Simulation summary

| Crystal | System | Theory | Remark | Layer-averaged cation Bader charge (cation layer 13) [e] | Layer-averaged cation Bader charge (cation layer 14) [e] | Layer-averaged cation Bader charge (cation layer 15) [e] | Layer-averaged cation Bader charge (cation layer 16) [e] | Layer-averaged cation Bader charge (cation layer 17) [e] |
|---|---|---|---|---|---|---|---|---|
| short-circuited SrRuO3/BaTiO3/SrRuO3 (001) capacitor with a tetragonal P4mm film and RuO2-terminated electrodes | tFE = 17 cation layers, BaO-terminated, film strain εxx = εyy = -2%, cubic perovskite SrRuO3 strained to the FE lattice, sharp interfaces, single domain, layer index starting at the interface at the tail of P | r2SCAN+rVV10 | not checked against measurements | 1.56 | 2.29 | 1.56 | 2.28 | 1.56 |